At the GGA-PBEsol level, MgZnSe₂ in No. 160 shows an energy relative to the R-3m structure of -106.8 meV/atom. According to rVV10, Mo₃CrS₄Se₄ in No. 156 (under uniaxial strain of +1.6% in the [112̄0] direction) has a volume of 19.6 Å³/atom. At the GGA-PBE level, Ta5TiC2N4 in Cm shows an energy of formation of -0.90 eV/atom. According to GGA-PBE, MgZn₃O₄ in No. 156 has a mean electron mass of 0.20 m_e. At the PET-MAD-S 1.6+D3(BJ) (machine-learned potential) level, ZnBiAlS4 in I-4 shows a lowest optical phonon at the zone centre (negative if imaginary) of 62.91 cm⁻¹. At the GGA-PBE level, TaCr₅N₆ in No. 187 (pressurized to 12 GPa) shows a change in volume of -3.273 %. At the GGA-PBE level, SnMoN₂Br₂ in No. 187 (remark: doubtful) shows a density of states within about 0.2 eV of the Fermi level of 0.188 states/eV per atom and a largest spin moment on one atom of 0.901 μB. At the PET-MAD-S 1.6 (machine-learned potential) level, SnSi5Ge6 in C2 (-1% biaxial strain in the (010) plane) shows an energy relative to the unstrained cell of 1.593 meV/atom and a mean in-plane stress, positive in tension of -1.193 GPa. At the GGA-PBE level, SiO₂ in No. 141 shows an energy relative to the P6222 structure of 203.1 meV/atom. According to GGA-PBE, Ho₄Mn₃B₆ in No. 166 has a volume of 13.3 Å³/atom. According to GGA-PBEsol, CuAlSn₂O₆ in No. 25 has a theoretical band gap of 0.00 eV. According to r2SCAN+rVV10, MnCrAl2 in Fm-3m (on the lattice of MnCrGa2) has a density of states within about 0.2 eV of the Fermi level of 0.383 states/eV per atom, a mean Fermi velocity of 4.560 10⁵ m/s, a spin polarisation near the Fermi level of -65.96 % and a largest spin moment on one atom of 2.454 μB.